Within r2SCAN+U, copper germanate (space group Cc) is found to have a lead of the best altermagnetic order over the best other of -2.5 meV per magnetic atom.
Within r²SCAN, barium tetrafluoroborate (space group Fddd) is found to have a density of 3.33 g/cm³, an energy above competing phases of 27 meV/atom and a cohesive energy of 5.42 eV/atom.
HfNbSe4 (space group P6_3/mmc) was studied in r2SCAN+rVV10 (remark: the magnetic order is undecided), where its net moment equals 0.15 μB per atom.
NiSO3·5H2O (space group P1) was studied in r2SCAN+rVV10, where its bulk modulus equals 40 GPa.
Within r2SCAN+U+rVV10, CuSi2O5 (space group C2/m) (remark: the magnetic order is undecided) is found to have a largest atomic moment of 0.72 μB, a magnetisation of 0.10 T and a lead of parallel spins over the best other order of 0.0 meV per magnetic atom.
Within r2SCAN+rVV10, SnSe5 (space group C2/m) is found to have a bulk modulus of 33 GPa.
Within r²SCAN, Ag2AlSn3Ge3 (space group Pmma) (treated as non-magnetic) is found to have an energy of formation of 0.04 eV per atom.
lanthanum nickel manganite (space group R32) was studied in r2SCAN+U, where its volume equals 11.7 Å³ per atom.
TlBaF5 (space group P2_12_12_1) was studied in G0W0@r2SCAN, before the exciton, where its calculated band gap by G0W0, before the exciton equals 5.59 eV.
Within r2SCAN+rVV10, Sc3AsO6 (space group P-1) is found to have a density of 3.77 g/cm³, an energy above competing phases of 31 meV/atom and a cohesive energy of 6.51 eV/atom.
Within r²SCAN, NbSi (space group Cmcm) (treated as non-magnetic) is found to have a density of 6.55 g/cm³, a cohesive energy of 6.16 eV/atom and a states at Fermi level of 0.513 per eV per atom.
Within r2SCAN+rVV10, Ag3RuS8 (space group R-3) is found to have a net moment of 0.00 μB per atom.
Within r2SCAN+rVV10, MgNi4S5 (space group I-4) is found to have a largest atomic moment of 1.06 μB, a magnetisation of 0.00 T and a lead of parallel spins over the best other order of -47 meV per magnetic atom.
Zn2Fe6S11 (space group C2) was studied in r²SCAN, where its volume equals 20.7 Å³ per atom.
Y2CoSnO6 (space group Pmc2_1) (element: Sn) was studied in r2SCAN, initial state alone, where its mean initial-state estimate of the Sn 3d5/2 binding energy equals 484.78 eV and its range of the initial-state estimates of Sn 3d5/2 over the sites equals 0.01 eV.
Within r²SCAN, IrCu2Ag (space group P4/nmm) is found to have a density of 13.08 g/cm³, an energy above competing phases of 31 meV/atom, a cohesive energy of 4.41 eV/atom and a states at Fermi level of 0.43 per eV per atom.